Relaxed structures from a DFT study of the As vacancy at the As core of the Frank partial of vacancy type in GaAs (F-43m)

They can include metastable forms and reference structures, such as a clean host or a free molecule. Learned potentials proposed many of the starting structures, and made any amorphous part.

The defect in the dipole's cell (As307Ga308, charge +2), relaxed in r2SCAN:
615
Lattice="21.3215 -21.2769 -1.8854 20.0624 21.2769 1.9412 0 0 16.0337" pbc="T T T"
Ga 26.286 -11.039 0.022
As 26.292 -8.582 0.025
Ga 21.705 -7.75 0.049
Ga 28.534 -7.608 -0.013
As 33.073 -7.441 0.018
Ga 35.28 -6.25 0.044
As 28.511 -5.202 0.008
Ga 24.013 -4.543 0.034
As 7.994 -4.089 0.045
Ga 30.557 -3.879 0.021
As 35.284 -3.727 0.046
Ga 10.37 -3.463 0.003
Ga 3.361 -2.95 0.046
As 24.103 -2.108 0.036
Ga 29.541 -1.693 0.034
Ga 26.368 -1.224 0.017
Ga 13.057 -0.219 0.001
As 19.111 -18.336 0.101
Ga 21.498 -17.574 0.108
As 21.586 -15.112 0.081
Ga 23.941 -14.334 0.068
Ga 16.95 -14.093 0.083
As 23.97 -11.872 0.05
As 17.003 -11.625 0.077
Ga 19.351 -10.942 0.068
Ga 12.437 -10.386 0.087
As 19.381 -8.491 0.065
As 12.45 -7.926 0.104
Ga 14.814 -7.345 0.079
Ga 7.905 -6.577 0.054
As 21.71 -5.305 0.051
As 14.838 -4.902 0.089
Ga 17.19 -4.293 0.074
Ga 37.644 -2.844 0.057
As 17.216 -1.874 0.101
Ga 19.539 -1.164 0.071
As 3.506 -0.464 0.066
As 37.713 -0.348 0.056
Ga 9.464 7.597 1.759
As 9.531 10.05 1.849
As 7.361 6.207 1.945
As 14.111 7.615 1.906
As 16.315 11.019 1.941
Ga 11.687 11.351 1.895
Ga 27.46 -14.285 2.045
As 27.474 -11.783 2.037
Ga 29.673 -10.599 1.981
As 29.759 -8.142 2.012
Ga 25.152 -7.766 2.033
Ga 31.893 -6.769 2.024
As 25.152 -5.316 2.036
Ga 27.411 -4.388 2.017
As 31.889 -4.259 2.029
As 4.526 -3.819 2.043
Ga 6.916 -3.138 2.046
Ga 34.062 -2.923 2.043
As 27.732 -1.957 2.024
Ga 22.992 -1.245 2.044
As 7.199 -0.622 2.048
As 34.07 -0.298 2.043
Ga 4.828 0.327 2.041
Ga 31.878 0.997 2.032
As 22.979 1.183 2.042
Ga 25.29 1.956 2.028
As 4.971 2.83 2.033
As 32.158 3.482 2.025
Ga 34.545 4.037 2.029
As 25.299 4.365 2.023
Ga 27.647 4.935 2.021
Ga 20.793 5.304 2.032
As 34.655 6.525 2.02
As 27.728 7.371 2.008
As 20.852 7.743 1.987
Ga 30.109 7.874 2.013
Ga 23.168 8.492 1.993
Ga 16.346 8.576 1.954
As 30.13 10.334 2.008
As 23.203 10.938 1.983
Ga 25.546 11.634 1.993
Ga 18.62 11.866 1.961
As 25.598 14.089 1.987
As 18.644 14.323 1.955
Ga 20.984 15.109 1.97
As 21.052 17.569 1.967
As 22.69 -18.402 2.119
Ga 17.94 -17.485 2.102
As 25.123 -15.143 2.078
As 18.064 -15.005 2.088
Ga 20.425 -14.273 2.084
As 20.48 -11.81 2.071
As 13.549 -11.325 2.079
Ga 22.815 -11.042 2.056
Ga 15.902 -10.702 2.079
As 22.842 -8.584 2.052
As 15.922 -8.247 2.08
Ga 18.273 -7.61 2.069
As 8.973 -7.541 2.062
Ga 11.322 -6.927 2.074
As 18.292 -5.172 2.072
As 11.34 -4.434 2.091
Ga 20.61 -4.447 2.058
Ga 13.724 -3.965 2.074
As 20.681 -2.01 2.059
As 13.653 -1.54 2.093
Ga 16.059 -1.037 2.127
Ga 38.955 0.461 2.059
As 16.097 1.355 2.062
Ga 18.4 2.089 2.053
Ga 7.363 3.641 2.051
As 18.492 4.517 2.07
Ga 13.953 5.22 2.155
As 11.535 4.763 2.616
As 10.855 6.956 3.631
As 12.584 1.696 3.665
Ga 12.932 8.308 3.873
As 12.905 10.734 3.9
Ga 15.148 11.79 3.939
As 15.157 14.263 3.935
As 17.509 17.607 3.95
Ga 26.272 -11.037 4.04
As 26.284 -8.579 4.041
Ga 28.517 -7.584 4.018
As 33.077 -7.447 4.026
Ga 35.284 -6.25 4.048
As 28.502 -5.185 4.029
Ga 24.016 -4.543 4.043
Ga 30.557 -3.877 4.034
As 35.285 -3.726 4.046
Ga 3.365 -2.95 4.038
As 24.106 -2.109 4.047
Ga 29.542 -1.691 4.024
Ga 26.371 -1.225 4.04
As 3.508 -0.465 4.016
Ga 1.167 0.402 4.008
As 30.537 0.504 4.04
Ga 35.363 0.521 4.042
As 26.4 1.157 4.039
Ga 21.827 2.022 4.034
As 35.619 3.053 4.039
Ga 3.76 3.658 4.022
As 28.737 4.127 4.044
As 21.9 4.456 4.036
Ga 31.127 4.485 4.041
Ga 24.213 5.199 4.039
As 31.214 6.946 4.022
Ga 33.58 7.489 4.026
As 24.273 7.63 4
As 17.468 7.792 3.976
Ga 26.616 8.288 3.989
Ga 19.761 8.596 3.991
As 26.65 10.725 3.991
As 19.765 11.044 3.972
Ga 29.025 11.271 4.005
Ga 22.09 11.81 3.983
As 22.135 14.266 3.976
Ga 24.489 14.985 3.99
Ga 17.478 15.14 3.954
Ga 19.879 18.407 3.964
As 19.973 20.884 3.96
As 19.109 -18.339 4.111
Ga 21.496 -17.58 4.119
As 21.582 -15.117 4.092
Ga 23.935 -14.338 4.081
Ga 16.946 -14.099 4.089
As 23.961 -11.875 4.063
As 17.001 -11.631 4.08
Ga 19.348 -10.945 4.075
Ga 12.442 -10.379 4.067
As 19.381 -8.494 4.069
As 12.45 -7.92 4.052
Ga 21.705 -7.753 4.057
Ga 14.811 -7.333 4.079
Ga 7.863 -6.632 4.068
As 21.713 -5.307 4.057
As 14.829 -4.885 4.077
Ga 17.19 -4.315 4.081
As 7.902 -4.162 4.073
Ga 37.645 -2.842 4.064
As 17.243 -1.897 4.081
Ga 19.556 -1.161 4.059
As 37.713 -0.347 4.06
As 19.516 1.269 4.064
Ga 14.934 2.136 4.063
As 8.527 2.636 4.103
Ga 17.396 5.361 4.075
Ga 10.267 -3.637 4.196
Ga 12.66 -0.63 4.205
Ga 8.255 0.113 4.191
As 15.116 4.525 4.152
Ga 10.928 3.27 4.472
As 10.336 -1.227 4.849
Ga 28.616 1.835 4.796
Ga 9.539 7.412 5.709
As 9.583 9.933 5.807
Ga 29.708 -10.661 5.944
As 7.371 6.153 5.914
As 14.106 7.66 5.908
Ga 11.69 11.339 5.895
Ga 27.489 -14.309 6.039
As 27.487 -11.804 6.031
As 29.775 -8.188 6
Ga 25.148 -7.762 6.045
Ga 31.895 -6.782 6.031
As 25.154 -5.312 6.048
Ga 27.411 -4.383 6.038
As 31.891 -4.265 6.04
As 27.75 -1.953 6.039
Ga 22.979 -1.254 6.049
Ga 31.936 0.877 6.043
As 22.93 1.174 6.034
Ga 25.214 1.919 6.027
As 4.962 2.821 6.041
As 32.154 3.419 6.034
Ga 34.529 4.028 6.041
As 25.336 4.349 6.026
Ga 27.67 5.069 6.025
Ga 20.809 5.302 6.045
As 34.65 6.518 6.033
As 27.712 7.468 6.014
As 20.864 7.742 6.001
Ga 30.111 7.893 6.019
Ga 23.177 8.489 6.005
Ga 16.354 8.594 5.973
As 30.135 10.35 6.012
As 23.195 10.929 5.992
As 16.321 11.036 5.953
Ga 25.539 11.593 6.002
Ga 18.629 11.877 5.972
As 25.567 14.045 5.998
As 18.647 14.332 5.963
Ga 20.988 15.113 5.975
As 21.055 17.572 5.969
As 22.691 -18.405 6.13
Ga 17.937 -17.485 6.11
As 25.137 -15.148 6.082
As 18.06 -15.005 6.096
Ga 20.42 -14.274 6.092
As 20.477 -11.811 6.079
As 13.535 -11.305 6.086
Ga 22.81 -11.041 6.067
Ga 15.897 -10.715 6.08
As 22.841 -8.584 6.061
As 15.919 -8.265 6.071
As 8.973 -7.57 6.072
Ga 18.27 -7.626 6.075
Ga 11.36 -7.093 6.089
As 18.293 -5.192 6.075
As 11.409 -4.667 6.098
Ga 20.608 -4.457 6.062
Ga 13.743 -4.007 6.102
As 4.462 -3.856 6.054
Ga 6.826 -3.191 6.073
Ga 34.077 -2.944 6.053
As 20.668 -2.023 6.062
As 13.839 -1.56 6.141
Ga 16.194 -1.033 6.101
As 6.896 -0.668 6.091
As 34.129 -0.331 6.053
Ga 4.655 0.335 6.057
Ga 38.962 0.457 6.068
As 16.058 1.373 6.112
Ga 18.394 2.113 6.076
Ga 7.385 3.598 6.061
As 18.504 4.54 6.078
Ga 13.983 5.265 6.161
As 11.584 4.681 6.578
Ga 28.614 1.836 7.269
As 10.324 -1.23 7.369
As 10.87 6.884 7.649
Ga 12.928 8.304 7.888
As 12.899 10.733 7.91
Ga 15.146 11.795 7.949
As 15.156 14.269 7.946
Ga 26.285 -11.041 8.038
As 26.291 -8.584 8.043
Ga 28.538 -7.619 8.016
As 33.077 -7.462 8.037
As 28.513 -5.21 8.034
Ga 30.558 -3.884 8.045
Ga 10.269 -3.658 8.009
As 24.113 -2.107 8.047
Ga 26.372 -1.217 8.032
Ga 8.246 0.099 8.012
As 30.532 0.504 8.04
As 26.396 1.163 8.023
As 19.574 1.26 8.044
Ga 21.872 2.021 8.05
As 35.618 3.05 8.046
Ga 3.763 3.653 8.029
As 28.733 4.131 8.013
As 21.919 4.455 8.044
Ga 31.125 4.486 8.022
Ga 24.226 5.197 8.017
As 31.21 6.947 8.023
Ga 33.573 7.503 8.031
As 24.273 7.627 8.016
As 17.464 7.791 7.992
Ga 26.614 8.278 8.037
Ga 19.76 8.592 8.001
As 26.641 10.711 8.018
As 19.758 11.038 7.983
Ga 29.014 11.252 8.018
Ga 22.082 11.797 7.995
As 22.113 14.249 7.986
Ga 24.461 14.954 7.997
Ga 17.48 15.144 7.964
As 17.513 17.612 7.959
Ga 19.887 18.41 7.972
As 19.998 20.887 7.968
As 19.107 -18.338 8.117
Ga 21.493 -17.576 8.124
As 21.585 -15.114 8.097
Ga 23.94 -14.334 8.081
Ga 16.947 -14.095 8.099
As 23.968 -11.872 8.067
As 16.999 -11.628 8.088
Ga 19.348 -10.949 8.083
Ga 12.432 -10.397 8.106
As 19.381 -8.501 8.077
As 12.445 -7.94 8.121
Ga 21.703 -7.754 8.065
Ga 14.816 -7.388 8.08
Ga 7.861 -6.648 8.073
Ga 35.283 -6.258 8.066
As 21.714 -5.309 8.063
As 14.848 -4.954 8.077
Ga 24.014 -4.542 8.05
Ga 17.198 -4.335 8.083
As 7.902 -4.181 8.069
As 35.286 -3.732 8.066
Ga 3.353 -2.962 8.062
Ga 37.646 -2.847 8.077
As 17.259 -1.915 8.097
Ga 29.544 -1.695 8.053
Ga 19.573 -1.171 8.079
Ga 12.632 -0.72 8.113
As 3.491 -0.476 8.083
As 37.713 -0.35 8.074
Ga 1.157 0.399 8.053
Ga 35.363 0.518 8.067
As 8.556 2.629 8.104
Ga 17.406 5.361 8.089
Ga 15.018 2.151 8.199
As 15.107 4.545 8.168
Ga 10.927 3.404 8.55
As 12.669 1.625 8.957
Ga 9.522 7.392 9.732
As 9.587 9.911 9.805
As 7.369 6.122 9.921
As 14.092 7.67 9.93
Ga 11.693 11.32 9.915
Ga 27.481 -14.303 10.036
As 27.489 -11.805 10.034
Ga 29.728 -10.7 9.969
As 29.784 -8.217 10.011
Ga 25.149 -7.767 10.049
Ga 31.897 -6.798 10.043
Ga 27.408 -4.386 10.033
As 31.893 -4.279 10.047
As 27.727 -1.954 10.042
Ga 31.875 0.997 10.049
Ga 25.303 1.958 10.044
As 4.971 2.802 10.045
As 32.155 3.482 10.042
Ga 34.542 4.037 10.047
As 25.298 4.366 10.043
Ga 27.646 4.933 10.04
Ga 20.827 5.308 10.05
As 34.651 6.526 10.037
As 27.725 7.367 10.026
As 20.853 7.745 10.017
Ga 30.106 7.87 10.031
Ga 23.167 8.484 10.019
Ga 16.347 8.592 9.988
As 30.125 10.328 10.025
As 23.19 10.925 10.004
As 16.314 11.033 9.964
Ga 25.529 11.604 10.012
Ga 18.622 11.872 9.983
As 25.56 14.049 10.005
As 18.642 14.327 9.974
Ga 20.982 15.107 9.989
As 21.045 17.566 9.985
As 22.686 -18.405 10.13
Ga 17.938 -17.483 10.119
As 25.134 -15.15 10.079
As 18.063 -15.003 10.105
Ga 20.425 -14.273 10.101
As 20.478 -11.81 10.089
As 13.546 -11.327 10.1
Ga 22.814 -11.042 10.073
Ga 15.902 -10.716 10.095
As 22.84 -8.585 10.069
As 15.925 -8.266 10.092
As 8.96 -7.561 10.086
Ga 18.276 -7.63 10.083
Ga 11.31 -6.958 10.102
As 25.15 -5.315 10.054
As 18.306 -5.196 10.08
As 11.32 -4.47 10.121
Ga 20.619 -4.457 10.07
Ga 13.731 -4.129 10.085
As 4.497 -3.845 10.067
Ga 6.884 -3.196 10.085
Ga 34.061 -2.931 10.062
As 20.708 -2.021 10.066
As 13.719 -1.723 10.087
Ga 23.011 -1.246 10.056
Ga 16.104 -1.087 10.082
As 7.148 -0.695 10.104
As 34.067 -0.302 10.061
Ga 4.8 0.3 10.067
Ga 38.953 0.458 10.079
As 22.998 1.182 10.053
As 16.26 1.31 10.081
Ga 18.535 2.101 10.065
Ga 7.378 3.553 10.073
As 18.533 4.529 10.077
Ga 13.988 5.283 10.196
As 11.575 4.734 10.666
As 12.733 1.541 11.445
As 10.836 6.889 11.692
Ga 12.907 8.275 11.927
As 12.894 10.708 11.935
Ga 26.286 -11.046 12.044
As 26.29 -8.586 12.048
Ga 28.529 -7.607 12.007
As 33.078 -7.47 12.05
As 28.508 -5.202 12.03
Ga 30.556 -3.881 12.043
Ga 29.539 -1.695 12.032
Ga 1.165 0.398 12.031
Ga 15.081 2.123 12.016
Ga 3.754 3.651 12.029
As 31.211 6.943 12.041
Ga 33.577 7.487 12.046
As 24.273 7.626 12.024
As 17.441 7.781 12.011
Ga 26.614 8.281 12.011
Ga 19.739 8.589 12.019
As 26.644 10.715 12.011
As 19.751 11.035 11.995
Ga 29.019 11.255 12.027
Ga 15.138 11.772 11.969
Ga 22.077 11.797 12.005
As 15.153 14.249 11.959
As 22.119 14.252 11.997
Ga 24.471 14.962 12.012
Ga 17.473 15.131 11.977
As 17.506 17.6 11.971
Ga 19.875 18.4 11.986
As 19.971 20.878 11.983
As 19.111 -18.337 12.126
Ga 21.498 -17.578 12.133
As 21.589 -15.115 12.105
Ga 23.946 -14.339 12.09
Ga 16.947 -14.098 12.108
As 23.969 -11.876 12.074
As 17 -11.63 12.102
Ga 19.348 -10.945 12.095
Ga 12.439 -10.379 12.091
As 19.379 -8.495 12.093
As 12.45 -7.919 12.084
Ga 21.703 -7.753 12.076
Ga 14.821 -7.371 12.102
Ga 7.869 -6.628 12.094
Ga 35.28 -6.261 12.071
As 21.711 -5.307 12.079
As 14.851 -4.937 12.104
Ga 24.013 -4.543 12.061
Ga 17.205 -4.338 12.082
As 7.915 -4.154 12.11
As 35.284 -3.734 12.065
Ga 3.356 -2.962 12.066
Ga 37.643 -2.847 12.084
As 24.103 -2.109 12.07
As 17.282 -1.924 12.051
Ga 19.586 -1.171 12.057
Ga 26.367 -1.224 12.06
Ga 12.719 -0.796 12.126
As 3.504 -0.478 12.05
As 37.71 -0.35 12.079
As 30.534 0.501 12.058
Ga 35.361 0.521 12.058
As 26.395 1.157 12.063
As 19.573 1.259 12.088
Ga 21.869 2.02 12.056
As 8.544 2.609 12.116
As 35.618 3.053 12.055
As 28.734 4.124 12.064
As 15.163 4.512 12.144
As 21.904 4.454 12.065
Ga 31.124 4.484 12.059
Ga 24.214 5.196 12.065
Ga 17.43 5.351 12.084
Ga 10.279 -3.611 12.242
Ga 8.258 0.106 12.204
Ga 10.996 3.123 12.404
Ga 28.612 1.831 12.818
As 10.383 -1.173 12.88
Ga 9.545 7.316 13.823
As 9.608 9.86 13.836
Ga 29.71 -10.657 13.948
As 7.341 6.146 13.924
Ga 11.691 11.307 13.939
As 27.489 -11.799 14.045
As 29.775 -8.183 14.001
Ga 31.892 -6.776 14.041
Ga 27.413 -4.39 14.04
As 31.889 -4.26 14.05
Ga 16.234 -1.052 14.049
As 4.947 2.823 14.041
Ga 27.669 5.066 14.046
As 13.988 7.49 13.961
As 27.714 7.465 14.034
As 20.855 7.733 14.019
Ga 30.111 7.89 14.039
Ga 16.245 8.499 14.007
Ga 23.169 8.486 14.025
As 30.134 10.346 14.035
As 23.192 10.926 14.011
As 16.282 10.965 13.979
Ga 25.537 11.593 14.021
Ga 18.592 11.838 13.996
As 25.57 14.047 14.019
As 18.63 14.302 13.985
Ga 20.972 15.095 13.998
As 21.045 17.558 13.991
As 22.693 -18.401 14.145
Ga 17.941 -17.483 14.127
As 25.136 -15.143 14.099
As 18.065 -15.003 14.114
Ga 20.426 -14.272 14.108
Ga 27.485 -14.302 14.068
As 20.481 -11.809 14.097
As 13.538 -11.304 14.105
Ga 22.817 -11.042 14.08
Ga 15.9 -10.711 14.107
As 22.843 -8.584 14.077
As 15.919 -8.261 14.11
Ga 25.153 -7.767 14.056
As 8.983 -7.556 14.094
Ga 18.269 -7.616 14.098
Ga 11.363 -7.059 14.116
As 25.153 -5.316 14.062
As 18.287 -5.179 14.103
As 11.425 -4.623 14.141
Ga 20.603 -4.452 14.083
Ga 13.766 -4.012 14.107
As 4.481 -3.843 14.077
Ga 6.848 -3.15 14.107
Ga 34.076 -2.941 14.068
As 20.656 -2.018 14.09
As 27.747 -1.959 14.05
As 13.892 -1.582 14.111
Ga 22.97 -1.253 14.073
As 6.952 -0.624 14.148
As 34.128 -0.33 14.069
Ga 4.682 0.338 14.076
Ga 38.962 0.458 14.085
Ga 31.935 0.876 14.059
As 22.928 1.174 14.073
As 16.098 1.349 14.088
Ga 25.212 1.916 14.057
Ga 18.411 2.104 14.076
As 32.155 3.418 14.051
Ga 7.357 3.606 14.074
Ga 34.529 4.027 14.058
As 25.335 4.346 14.051
As 18.486 4.527 14.11
Ga 13.869 5.038 14.144
Ga 20.791 5.294 14.074
As 34.651 6.517 14.051
As 12.14 3.339 14.518
Ga 28.613 1.835 15.291
As 10.584 -0.976 15.417
As 10.712 6.836 15.865
As 12.88 10.657 15.947
Ga 8.4 0.226 16.01
As 26.397 1.158 16.047
Ga 3.765 3.659 16.043
As 28.735 4.13 16.032
Ga 31.127 4.486 16.039
Ga 24.216 5.196 16.038
As 31.213 6.947 16.041
Ga 33.576 7.504 16.049
As 24.275 7.627 16.031
As 17.41 7.697 16
Ga 12.838 8.194 15.955
Ga 19.71 8.546 16.009
As 26.646 10.719 16.036
As 19.739 11.004 15.998
Ga 29.019 11.262 16.038
Ga 15.116 11.758 15.97
Ga 22.068 11.784 16.011
As 15.146 14.244 15.965
As 22.115 14.242 16.005
Ga 24.467 14.964 16.017
Ga 17.468 15.13 15.982
As 17.508 17.602 15.977
Ga 19.882 18.405 15.992
As 19.996 20.884 15.989
Ga 1.166 0.403 16.066
As 30.533 0.504 16.058
Ga 35.364 0.521 16.082
As 19.531 1.267 16.086
Ga 14.667 1.799 16.086
Ga 21.837 2.019 16.081
As 8.575 2.845 16.106
As 35.621 3.051 16.062
As 21.906 4.453 16.069
Ga 17.277 5.236 16.123
Ga 26.615 8.283 16.053
Ga 10.707 4.348 16.228
As 14.981 4.292 16.184
